| Compound | Symmetry | Method | Result |
|---|---|---|---|
| Ra2Cu2Cm2Ti2O11 | No. 123 | r2SCAN+U | net moment 0.00 μB per formula unit |
| CmVO3 | Pnma | r2SCAN+U | net moment 5 μB per formula unit; magnetisation 0.99 T |
| Sr2CoCmO6 | No. 2 | r2SCAN+U | net moment 0.00 μB per formula unit |
| Rb3CmAt6 | No. 5 | r2SCAN+rVV10 | net moment 7 μB per formula unit; magnetisation 0.15 T |